Crystal; Symmetry; Theory; Result
Pd3 Sn4; C2/m, No. 12; r2SCAN; "shear modulus 36.1 GPa; Young's modulus 97.0 GPa; Poisson ratio 0.34; density 9.15 g/cm³; hydrostatic bulk modulus 104 GPa; universal anisotropy index 0.35"
Cl9 Cs3 Li2 Pu1; P-3m1, No. 164; r2SCAN+rVV10; "effective density of valence states at 300 K 4.4e+20 per cm³; distance to the next valence band of its spin 0.00 eV; distance to the valence top of the other spin 0.00 eV"
Rh3 Ru1 Si4 Y2; P-4m2, No. 115; r2SCAN; "mean Bader basin volume (Y) 14.7 Å³; mean Bader basin volume (Ru) 19.3 Å³; mean Bader basin volume (Rh) 19.3 Å³; mean Bader basin volume (Si) 14.3 Å³"
C1 Ga2 Mo2; P63/mmc, No. 194; r2SCAN; "quadrupole coupling size (Ga) 59.7 MHz; highest NQR line (Ga) 29.9 MHz; field gradient Vzz (C) 0.04 ×10²¹ V/m²"
Ga1 Rh6 Ru1; P4/mmm, No. 123; r2SCAN; resistivity times mean free path along worst axis 17.3 ×10⁻¹⁶ Ω m²
Au1 Pt1 Zn1 Zr1; F-43m, No. 216; r2SCAN; "electrons per atom (filled shells, Zr 4d) 3.2; band centre from the Fermi level (filled shells, Zr 4d) -3.11 eV; electrons per atom (filled shells, Pt 5d) 9.1; band centre from the Fermi level (filled shells, Pt 5d) -3.51 eV; electrons per atom (filled shells, Au 5d) 9.6; band centre from the Fermi level (filled shells, Au 5d) -5.36 eV"
Cu1 Li3 Np2 Se6; C2/m, No. 12; r2SCAN; distance to the next valence band of its spin 0.00 eV
Ag1 F6 Mg1; P-1, No. 2; r2SCAN; mean spins with what they induce (Ag) 1 μB
Cu2 Hf1 Ti1 Zr2; P4mm, No. 99; r2SCAN; "mean Bader charge (Hf) 0.39 e; mean Bader charge (Zr) 0.68 e; mean Bader charge (Ti) 0.92 e; mean Bader charge (Cu) -1.24 e"
Na2Ni(C5O5)2·6H2O; P-1; r2SCAN+U+rVV10; mean electron effective mass 30.00 electron masses
Y2HfCu4Ge4; Immm; r2SCAN; mean interband ε2 from 800 to 2500 nm 26
Cl6 K2 Mn1 Pb1; C2/m, No. 12; r2SCAN+U+rVV10 shifted to the HSE06 gap; "refractive index at long wavelengths 1.81; electronic permittivity 3.29; refractive index at 589 nm 1.86; birefringence at long wavelengths 0.027; birefringence at 589 nm 0.030; Abbe number 25"
Ag2 Ba1 Se4 Sn1; Ama2, No. 40; r2SCAN+rVV10; "gap slope with pressure 33.8 meV/GPa; calculated gap slope with log volume -1.30 eV; calculated least direct gap slope with log volume -2.20 eV; hydrostatic bulk modulus 38.5 GPa"
KNb2PS10; Pca21; r2SCAN + SOC; r2SCAN gap with the coupling 1.64 eV
Mg1 O15 V6; Cm, No. 8; r2SCAN+U; "plasma frequency 1.05 eV; rms Fermi velocity 3.25 ×10⁵ m/s; resistivity times mean free path 144 ×10⁻¹⁶ Ω m²; lowest plasma frequency 0.02 eV; highest plasma frequency 1.82 eV; resistivity times mean free path along best axis 48.0 ×10⁻¹⁶ Ω m²"
As3 Eu2 Zn2; C2/m, No. 12; r2SCAN; "mean Bader charge (Eu) 1.37 e; mean Bader charge (Zn) 0.47 e; mean Bader charge (As) -1.22 e"
B4 Cr1 Ti1; Immm, No. 71; r2SCAN; "log moment slope with log volume 1.92; hydrostatic bulk modulus 237 GPa"
Ag1 Mg2 Y2; I4/mmm, No. 139; r2SCAN; "colour CIELAB (L*) 84; colour CIELAB (a*) -5; colour CIELAB (b*) 8; colour CIELAB (C*) 10"
K3Ce3US8; R-3m; r2SCAN+rVV10; "nearest neighbours (U–S) 2.73 Å; nearest neighbours (Ce–S) 2.86 Å; nearest neighbours (K–S) 3.21 Å"
C7H12N6; P-1; HSE06; "calculated least direct gap 3.57 eV; calculated band gap with spin-orbit coupling 3.51 eV"
Ba3 Ge2 Zn3; Cmcm, No. 63; r2SCAN; "field gradient Vzz (Ge) 7.00 ×10²¹ V/m²; field gradient's asymmetry (Ge) 0.47; quadrupole coupling size (Ge) 33.2 MHz; highest NQR line (Ge) 5.43 MHz"
Rh1 Ru2; C2/m, No. 12; r2SCAN; calculated band gap 0.0 eV
Ni2 Pd1 Zn8; Cmmm, No. 65; r2SCAN; "absorption of a small sphere in water (400 to 700 nm) 20 μm²/μm³; absorption of a small sphere in water (700 to 1350 nm) 3.9 μm²/μm³"
Rh1 Y1 Zn11; C2/m, No. 12; r2SCAN; bulk modulus 103 GPa